First-principles data

We ran scalar-relativistic LDA on an isolated pair of neutral Ge and Tl atoms (lowest electronic state found, relative to the separate atoms) (remark: not checked against measurements) and found that its interaction potential at an internuclear distance of 0.8 Å is 558.2 eV, its interaction potential at an internuclear distance of 0.9 Å is 344.1 eV and its interaction potential at an internuclear distance of 1 Å is 214.0 eV.
When a free pair of neutral xenon and mercury atoms (pair energy minus the sum of the isolated-atom energies, lowest state found) is calculated with scalar-relativistic ωB97M-V (remark: not checked against measurements), the interaction potential at an internuclear distance of 0.4 Å is 9122.9 eV, the interaction potential at an internuclear distance of 0.45 Å is 6400.4 eV, the interaction potential at an internuclear distance of 0.5 Å is 4650.3 eV, the interaction potential at an internuclear distance of 0.6 Å is 2613.9 eV, the interaction potential at an internuclear distance of 0.7 Å is 1522.3 eV and the interaction potential at an internuclear distance of 0.8 Å is 928.0 eV.
We ran scalar-relativistic CCSD(T) on an isolated pair of neutral Ti and Ta atoms (lowest electronic state found, relative to the separate atoms) (remark: not checked against measurements; lacks spin-orbit coupling, which matters here; less sure, as one determinant describes the pair poorly) and found that its interaction potential at an internuclear distance of 1.6 Å is 3.127 eV, its interaction potential at an internuclear distance of 1.8 Å is -0.787 eV and its interaction potential at an internuclear distance of 2 Å is -1.738 eV.
When a free pair of neutral krypton and niobium atoms (pair energy minus the sum of the isolated-atom energies, lowest state found) is calculated with scalar-relativistic LDA (remark: not checked against measurements), the interaction potential at an internuclear distance of 2.2 Å is 0.728 eV, the interaction potential at an internuclear distance of 2.4 Å is -0.057 eV, the interaction potential at an internuclear distance of 2.6 Å is -0.288 eV and the interaction potential at an internuclear distance of 2.8 Å is -0.302 eV.